Calculated properties

| Formula | Space group | Case | Functional | Remark | E$_{form}$ [eV] |
|---|---|---|---|---|---|
| Co$_4$NiCu$_3$ | R-3m | neutral cobalt vacancy defect (next to 6 Co and 6 Cu), 32-atom cell, from the pure elements | PET-OMat-S (machine-learned potential) | - | 1.3 |
| LaFeAl$_{11}$ | P-1 | neutral aluminum vacancy defect (next to 12 Al, 1 Fe and 1 La), 26-atom cell, from the pure elements | SCAN | doubtful: it includes the strain energy of another functional's geometry | 1.1 |
| Pt2NiCu5 | Pmmm | neutral Cu-on-Pt antisite, 32-atom cell, from the pure elements | PBEsol | - | 0.4 |
| InB$_4$Sb$_5$ | Cm | neutral boron vacancy defect (site 1 of 2), 30-atom cell, from the pure elements | r²SCAN | doubtful: it includes the strain energy of another functional's geometry | -0.6 |
| SrPdP | P-6m2 | neutral palladium interstitial, 24-atom cell, from the pure elements | HSE06 | doubtful: it includes the strain energy of another functional's geometry | 0.4 |
| Pt7PdGe2Si6 | Pm | neutral Pt interstitial, 32-atom cell, from the pure elements | MS1 | doubtful: it includes the strain energy of another functional's geometry | 1.0 |
| ordered Mg$_{0.5}$Cd$_{0.5}$S$_{0.75}$Te$_{0.25}$ | Cmmm | neutral sulfur vacancy defect (next to 2 Cd and 4 Mg), 32-atom cell, from the pure elements | r²SCAN-L | doubtful: it includes the strain energy of another functional's geometry | 3.2 |
| Ag$_7$In$_6$ | R-3m | neutral indium vacancy defect (8-fold site), 26-atom cell, Ag-rich | BEEF-vdW | doubtful: it includes the strain energy of another functional's geometry | 0.1 |
| HfSnSi$_2$O$_8$ | Cmmm | neutral oxygen vacancy defect (next to 2 Si), 24-atom cell, from the pure elements | MACE-MPA-0 (machine-learned potential) | - | 5.7 |
| TaMo$_3$Si$_2$Ge$_6$ | Pm | neutral antisite tantalum on the molybdenum sublattice (next to 5 Ge and 4 Si), 24-atom cell, from the pure elements | PBEsol | - | 0.2 |
| Tl$_2$PbHfSe$_4$ | C2/c | neutral hafnium interstitial, 32-atom cell, from the pure elements | TM | doubtful: it includes the strain energy of another functional's geometry | 2.2 |
| La$_2$Ni$_4$AlP$_3$ | P-4m2 | neutral phosphorus vacancy defect (4-fold site), 30-atom cell, from the pure elements | r²SCAN | - | 3.5 |